AgCu4 [C2/m]
functional: MS1
theoretical band gap: 0.00 eV

trigonal Ga6N4PAs [P3m1], Fe_{Ga} (site 5 of 6), substitution level 1/18
functional: r2SCAN
lattice constant a: 3.417 Å
lattice constant c: 17.03 Å
mean distance from the doped site to its 4 nearest neighbours: 2.100 Å
change in volume per atom: -0.387 %